Simulation summary

## monoclinic Si$_{3}$SnGe$_{2}$ [Cm, no. 8]
GFN1-xTB (tight binding) results
aggregate compressional wave velocity V$_{P}$: 5.536 km s⁻¹
polycrystalline shear wave velocity: 2.974 km s⁻¹
elastic-constant Debye temperature T$_{D}$: 342.2 K

## α-tantalum
EAM (force field) results
aggregate compressional wave velocity V$_{P}$: 4.121 km s⁻¹
polycrystalline shear wave velocity: 2.022 km s⁻¹
elastic-constant Debye temperature T$_{D}$: 257.9 K
lab value: longitudinal speed of sound 4.1 km/s (polycrystal, 293 K), transverse speed of sound 2.039 km/s (300 K, Hill average of single-crystal elastic constants), Debye temperature 230 K (calorimetric, low temperature)

## rock-salt BaSe [Fm-3m]
PET-OMat-S (machine-learned potential) results
aggregate compressional wave velocity V$_{P}$: 3.619 km s⁻¹
polycrystalline shear wave velocity: 2.076 km s⁻¹
elastic-constant Debye temperature T$_{D}$: 205.3 K

## trigonal Si$_{6}$SnC$_{5}$ [P31m, no. 157]
GGA-PBEsol results
aggregate compressional wave velocity V$_{P}$: 8.944 km s⁻¹
polycrystalline shear wave velocity: 5.409 km s⁻¹
elastic-constant Debye temperature T$_{D}$: 766.0 K

## NaCl-type cesium iodide
DFT-LDA results
aggregate compressional wave velocity V$_{P}$: 2.245 km s⁻¹
polycrystalline shear wave velocity: 1.114 km s⁻¹
elastic-constant Debye temperature T$_{D}$: 99.84 K
lab value: CsI (CsCl structure, Pm-3m): transverse speed of sound 1.267 km/s (polycrystal, derived from elastic constants and density, VRH average); CsI (CsCl type, Pm-3m): longitudinal speed of sound 2.225 km/s (286 K, Hill average from single-crystal constants, ultrasonic pulse); CsI (Pm-3m): Debye temperature 127 K

## monoclinic CdMg$_{2}$ZnO$_{4}$ [Pm, no. 6]
GGA-PBEsol results
aggregate compressional wave velocity V$_{P}$: 5.987 km s⁻¹
polycrystalline shear wave velocity: 2.743 km s⁻¹
elastic-constant Debye temperature T$_{D}$: 392.7 K

## rhombohedral AlInO$_{3}$ [R3c, no. 161]
PBEsol+D3(BJ) results
aggregate compressional wave velocity V$_{P}$: 7.140 km s⁻¹
polycrystalline shear wave velocity: 4.117 km s⁻¹
elastic-constant Debye temperature T$_{D}$: 630.4 K

## trigonal In$_{3}$AlGa$_{2}$N$_{6}$ [P31m, no. 157]
PET-OMat-S (machine-learned potential) results
aggregate compressional wave velocity V$_{P}$: 6.333 km s⁻¹
polycrystalline shear wave velocity: 3.573 km s⁻¹
elastic-constant Debye temperature T$_{D}$: 494.7 K